Calculated properties

According to PBEsol on r2SCAN+rVV10 geometries, a free-standing (100) film of 7 cation layers cut from rock salt (Fm-3m) MgO (3×3 cell, bare, doped with 1 Be for Mg per 79 Å² cell, dopants in the second cation layer) (remark: the same calculation in r2SCAN+rVV10 missed its lab check) has a segregation energy from the film's middle (negative if favorable) of -0.051 eV per Be.
At the r2SCAN on r2SCAN+rVV10 geometries level, a freestanding (001)-oriented ZrO2 thin film 6 cation layers thick, cut from the ferroelectric orthorhombic Pca2_1 phase (polar direction c, 1×2 lateral cell, positive face capped with 2 OH⁻ and negative face with 2 H⁺, 1 Be atoms on the Zr sublattice and 1 vacant O site per 53 Å² cell, dopants confined to the outermost cation layer of the negative-polarity face) (remark: the same calculation in r2SCAN+rVV10 missed its lab check; includes a rearrangement of a face with the dopants in the middle) shows a segregation energy from the film's middle (negative if favorable) of -1.225 eV per Be.
At the one-shot HSE06 on r2SCAN+rVV10 orbitals and geometries level, a freestanding (100)-oriented Hf0.5Zr0.5O2 thin film 6 cation layers thick, cut from the ferroelectric orthorhombic Pca2_1 phase (polar axis c, Hf and Zr in alternating planes, 1×2 cell, bare, doped with 1 Be for Hf and 1 O vacancy per 51 Å² cell, dopants in the second cation layer at the face with the lower vacuum level before doping) (remark: the same calculation in r2SCAN+rVV10 missed its lab check; the doped film is only metastable; the doped film is only metastable with the dopants in the middle; includes a rearrangement of a face with the dopants in the middle) shows a segregation energy from the film's middle (negative if favorable) of -1.892 eV per Be.